At the HSE06 level, TiSi(111)/Si(001) interface with B substituted for Si (1.12×10¹⁴ atoms/cm²) (remark: an idealized interface; the same calculation in r2SCAN failed its lab check) shows a Schottky barrier height for electrons, φBn of 0.56 eV and a hole barrier height of 0.59 eV.
At the r2SCAN+rVV10 with HSE06 band edges level, Cmcm Y3Ge4(001) on C2/c Nb2O5(100) (remark: this method failed a lab check: a barrier's change between two metals on one substrate) shows an n-type Schottky barrier height of 0.24 eV and a p-type Schottky barrier height of 3.86 eV.
At the r2SCAN with HSE06 band edges level, Au3Cu deposited on InGaAs2(001) (remark: this method failed its lab check) shows an n-type Schottky barrier height of 0.08 eV and a p-type Schottky barrier height of 0.43 eV.
According to r2SCAN with HSE06 band edges, YZn deposited on AlN(10-10) (remark: this method failed its lab check) has an n-type Schottky barrier height of 2.42 eV and a p-type Schottky barrier height of 3.18 eV.
At the r2SCAN with HSE06 band edges level, Sc2Sb deposited on c-BN(001) (remark: this method failed its lab check) shows an n-type Schottky barrier height of 3.13 eV and a p-type Schottky barrier height of 2.65 eV.
At the r2SCAN+rVV10 with HSE06 band edges level, Pt(111) on top of rock salt-type MgO(110) shows an n-type Schottky barrier height of 3.62 eV.
According to r2SCAN+rVV10 with HSE06 band edges, the orthorhombic PtSi(101)/tetragonal AlGaAs2(112) [zincblende (110)] interface (remark: this method failed a lab check: a barrier's change between two metals on one substrate) has an n-type Schottky barrier height of 1.13 eV and a p-type Schottky barrier height of 0.62 eV.
At the r2SCAN with HSE06 band edges level, Ti5Si3 deposited on In2AsP(110) (remark: this method failed a lab check: a barrier's change between two contacts on one III–V crystal; this method failed a lab check: a barrier's change between two nitrides or other such compounds on Si or Ge) shows an n-type Schottky barrier height of -0.23 eV and a p-type Schottky barrier height of 0.98 eV.